crystalline Mo₃VC₄ gate electrode on a-ZrO₂, interfacial oxygen 2 nm⁻² / r2SCAN (remark: a learned potential made the glass; this method failed its lab check) / effective work function (EWF) 4.026 eV
largely disordered LaOs gate electrode on a-HfO₂, interfacial oxygen 7 nm⁻² / r2SCAN (remark: a learned potential made the glass; this method failed its lab check) / effective work function (EWF) 3.619 eV